Calculations on an O vacancy near the interface of SiO2 on the polar faces of 4H-SiC (model 3) (0.6 Å into the amorphous SiO2 from interface 2, the C face, (000-1), of 4H-SiC against SiO2, total charge +1, reaction: among the atoms of Si-H-C, a step that breaks C-H and Si-H and forms C-Si and O-H) with r2SCAN + harmonic transition-state theory (remark: one path at one site in one model; a more direct path may be much lower; the products have a lower arrangement; only H's modes are counted; no tunnelling; not checked against measurements) yield a deuterium kinetic isotope effect (kH/kD) for the backward reaction at 125 °C of 3.3 and a deuterium kinetic isotope effect (kH/kD) for the backward reaction at 400 °C of 2.2.